First-principles data

Compound	Space group	Case	experimental value	Functional	Remark	Result
PdWP$_{2}$	P6$_{3}$/mmc, No. 194	-	-	DFT-PBEsol	-	heat of formation -0.46 eV/atom
Y$_{2}$LuScO$_{6}$	P2$_{1}$/c, No. 14	-	-	DFT-PBEsol	-	Debye temperature (elastic) 503.0 K
(10$\bar{1}$0) In$_{3}$PAs$_{2}$ surface	P$\bar{3}$m1, No. 164	13.7 Å film	-	optB86b-vdW	-	work function Φ 4.66 eV
Bi$_{3}$AsSe$_{2}$	C2/c, No. 15	neutral Se-site vacancy (VSe) (site 2 of 2), 36-atom cell	-	DFT-r2SCAN	doubtful: the cells may differ in a second way, such as a distortion that only some of them made, so their differences needn't come from the stated change	DOS within ~0.4 eV of E$_{F}$ 0.269 states/eV per atom
(010) Ga surface	Cmcm, No. 63	4.0 Å film	Ga (Cmce): work function 4.2 eV (metallic)	DFT-r2SCAN	-	work function Φ 4.58 eV
Ba$_{4}$PtO$_{6}$	R$\bar{3}$c, No. 167	In at the Pt position (InPt), 1 in 4	-	DFT-PBEsol	-	ΔE$_{sub}$ -1.29 eV
(10$\bar{1}$0) Ni$_{2}$Cu$_{7}$ surface	P$\bar{3}$1m, No. 162	3.7 Å film	-	DFT-HSE06	-	calculated electronic band gap 0.00 eV
Y$_{5}$S$_{7}$	C2/m, No. 12	neutral S-site vacancy (VS) (site 4 of 4), 36-atom cell	-	DFT-HSE06	-	DOS within ~0.4 eV of E$_{F}$ 0.147 states/eV per atom
NbVGe2Sb2	P4mm	neutral vanadium on the Nb site, cell size N_atoms = 24	-	DFT-r2SCAN	-	DOS within ~0.4 eV of E$_{F}$ 0.294 states/eV per atom
(010) Ba$_{2}$CaNbO$_{6}$ surface	C2/m, No. 12	5.9 Å film	-	DFT (LDA)	doubtful: it includes the strain energy of another functional's geometry	specific surface energy 1.13 J/m^2
Ti$_{2}$AlN	P6$_{3}$/mmc, No. 194	Pb at the Ti position (PbTi), 1 in 16	-	PET-MAD-S 1.6 (machine-learned potential)	-	ΔE$_{sub}$ 4.94 eV
Sc5S7	C2/m	neutral Sc vacancy (site 1 of 3), 36-atom cell, Sc-rich	-	DFT (LDA)	doubtful: it includes the strain energy of another functional's geometry	E$_{f}$ 4.71 eV
BaAu$_{2}$Sn	P6$_{3}$/mmc, No. 194	-	-	DFT-PBEsol	-	heat of formation -0.56 eV/atom
Ba$_{2}$CuGe$_{2}$O$_{7}$	P$\bar{4}$2$_{1}$m, No. 113	-	-	DFT-HSE06	-	atomic volume 16.4 Å3/atom
Rb$_{3}$AuI$_{2}$	I4/mmm, No. 139	-	-	DFT-HSE06	-	heat of formation -1.20 eV/atom
Ca$_{2}$Pt$_{3}$InAl$_{4}$	P$\bar{4}$m2, No. 115	-	-	BEEF-vdW	-	DOS within ~0.4 eV of E$_{F}$ 0.485 states/eV per atom
ScCoH$_{3}$	Cmcm, No. 63	-	-	DFT-PBEsol	-	Debye temperature (elastic) 680.7 K
Mo$_{2}$Ru$_{5}$	R$\bar{3}$m, No. 166	Au at the Ru position (AuRu) (site 3 of 3), 20% Au	-	DFT-PBEsol	-	DOS within ~0.4 eV of E$_{F}$ 0.941 states/eV per atom
(11$\bar{2}$0) Rb$_{4}$KH$_{5}$ surface	R$\bar{3}$m, No. 166	8.3 Å film	-	DFT-PBEsol	-	specific surface energy 0.27 J/m^2
(100) MgCdSSe surface	Pmn2$_{1}$, No. 31	6.2 Å film	-	DFT (LDA)	-	calculated electronic band gap 2.16 eV
(11$\bar{2}$0) BaCuBi surface	P$\bar{6}$m2, No. 187	4.6 Å film	-	PET-MAD-S 1.6 (machine-learned potential)	-	specific surface energy 0.65 J/m^2
Mg3Pd4In2	P-3m1	neutral In vacancy, 36-atom cell	-	r2SCAN+rVV10	-	DOS within ~0.4 eV of E$_{F}$ 0.342 states/eV per atom
HfZrBi	I4mm	(110) surface, 10.6 Å film	-	TM	-	DOS within ~0.2 eV of E$_{F}$ 1.170 states/eV per atom
TiRh6Al5	Cmmm	(010) surface, 12.6 Å film	-	DFT-r2SCAN	-	mean distance to the closest neighbouring atom 2.542 Å; distance between the top and bottom atomic planes of the slab 10.77 Å; closest atom–atom distance 2.477 Å
Zr$_{3}$Ru$_{2}$Si$_{4}$	C2/m, No. 12	-	-	HSE03	-	DOS within ~0.4 eV of E$_{F}$ 0.409 states/eV per atom
(001) Sr$_{2}$CrN$_{3}$ surface	P$\bar{1}$, No. 2	12.1 Å film	-	DFT-HSE06	-	calculated direct gap E$_{g}$,dir 2.337 eV
La$_{4}$SnAsS$_{2}$	P2/m, No. 10	Si at the As position (SiAs), 1 in 4	-	DFT-PBEsol	-	DOS within ~0.4 eV of E$_{F}$ 0.411 states/eV per atom
Ce$_{4}$Rh$_{12}$Si	Im$\bar{3}$m, No. 229	neutral antisite Rh on the Ce sublattice (RhCe), 34-atom cell, from the pure elements	-	DFT (LDA)	doubtful: it includes the strain energy of another functional's geometry	E$_{f}$ 4.16 eV
(100) Y$_{2}$Rh$_{2}$Au surface	P4/mbm, No. 127	3.6 Å film	-	DFT-r2SCAN	-	work function Φ 3.27 eV
Co$_{13}$Ga$_{3}$	Amm2, No. 38	Al at the Ga position (AlGa) (next to 11 Co and 1 Ga), 1 in 6	-	EV93	-	DOS within ~0.4 eV of E$_{F}$ 1.042 states/eV per atom; near-E$_{F}$ spin polarization -65.10 %; net spin magnetic moment per cell 36.75 Bohr magnetons; max. atomic spin moment m$_{s}$ 1.704 Bohr magnetons
Ba$_{2}$SrMgO	P4/mmm, No. 123	neutral Mg-site vacancy (VMg), 30-atom cell, from the pure elements	-	DFT (LDA)	doubtful: it includes the strain energy of another functional's geometry	E$_{f}$ 1.82 eV
Zr$_{2}$Ta$_{3}$Ge$_{4}$	P2$_{1}$/c, No. 14	-	-	MACE-MPA-0 (machine-learned potential)	-	heat of formation -0.62 eV/atom